First-principles data

Within LDA, LaPtSb in F-43m is found to have a calculated smallest direct gap of 0.364 eV.
MgCrF₆ in R-3 was studied in r2SCAN, where its lowest optical phonon at the zone centre (negative if imaginary) equals 117.4 cm⁻¹.